r2SCAN+rVV10 gives BiI3 (bismuth(III) iodide) (No. 63) a ρ_calc of 6.13 g/cm³ and an E_coh of 2.17 eV per atom. Experiment gives BiI3 (R-3) a cohesive energy of 1.62 eV per atom (heats of formation). Experiment gives BiI3 (hexagonal, R-3) a density of 5.778 g/cm³ (288 K).
rev-vdW-DF2 predicts that Mo2 Nb7 Pd1 (No. 166) has a ρ_calc of 9.27 g/cm³ and a density of states at the Fermi level of 0.88 per eV per atom.
r²SCAN gives As1 Ca2 O6 Sc1 (No. 148) a ρ_calc of 4.38 g/cm³, an energy relative to the most stable decomposition products of 46 meV/atom and an E_coh of 5.68 eV per atom.
r2SCAN+rVV10 gives Ge3Br4Cl2 (P-1) a ρ_calc of 3.83 g/cm³, an energy relative to the most stable decomposition products of 26 meV/atom and an E_coh of 2.97 eV per atom.
r2SCAN+D4 predicts that Mo1 S2 Se2 W1 (No. 187) has a ρ_calc of 7.14 g/cm³ and an energy relative to the most stable decomposition products of 13 meV/atom.
r²SCAN gives ZnHf(CN2)3 (P-6c2) a ρ_calc of 4.21 g/cm³, an energy relative to the most stable decomposition products of 92 meV/atom and an E_coh of 5.78 eV per atom.
GGA-PBEsol gives B2 Cr2 Ir1 (No. 127) a ρ_calc of 10.86 g/cm³ and a density of states at the Fermi level of 0.64 per eV per atom.
r²SCAN predicts that BaGeF6 (barium fluorogermanate) (No. 166) has a ρ_calc of 4.85 g/cm³, an energy relative to the most stable decomposition products of -127 meV/atom and an E_coh of 4.74 eV per atom. Measurements on BaGeF6 (R-3m) find a density of 4.56 g/cm³.
r²SCAN predicts that ScTiGe (P4/nmm) has a ρ_calc of 4.93 g/cm³, an energy relative to the most stable decomposition products of -42 meV/atom, an E_coh of 5.00 eV per atom and a density of states at the Fermi level of 0.63 per eV per atom.
r²SCAN predicts that CsIr2In6Ga3 (P6/mmm) has a ρ_calc of 8.59 g/cm³, an energy relative to the most stable decomposition products of -40 meV/atom, an E_coh of 3.54 eV per atom and a density of states at the Fermi level of 0.28 per eV per atom.
r2SCAN+rVV10 predicts that KPd2H4 (I4/mmm) has a ρ_calc of 4.02 g/cm³, an energy relative to the most stable decomposition products of 190 meV/atom, an E_coh of 2.78 eV per atom and a density of states at the Fermi level of 0.20 per eV per atom.
r²SCAN gives F8 Hg2 Zr1 (No. 121) a ρ_calc of 6.85 g/cm³, an energy relative to the most stable decomposition products of 30 meV/atom and an E_coh of 3.94 eV per atom.
r²SCAN gives K3 Mo2 Na1 O8 (No. 15) a ρ_calc of 3.23 g/cm³, an energy relative to the most stable decomposition products of 1 meV/atom and an E_coh of 4.95 eV per atom.
r²SCAN predicts that anatase hafnium(IV) oxide (No. 141) (spin-paired calculation) has a ρ_calc of 8.32 g/cm³ and an E_coh of 7.78 eV per atom. When HfO2 (monoclinic, P21/c) is measured, the cohesive energy is 7.6959 eV per atom (0 K). When HfO2 (tetragonal, P42/nmc) is measured, the density is 10010 kg/m³.
r2SCAN+rVV10 gives YGe3 (Cmcm) a ρ_calc of 6.23 g/cm³, an E_coh of 4.64 eV per atom and a density of states at the Fermi level of 0.287 per eV per atom.
r²SCAN predicts that chalcopyrite zinc tin antimonide has a ρ_calc of 5.63 g/cm³, an energy relative to the most stable decomposition products of -38 meV/atom and an E_coh of 2.57 eV per atom. When it is measured, the density is 5.752 g/cm³ (chalcopyrite, X-ray).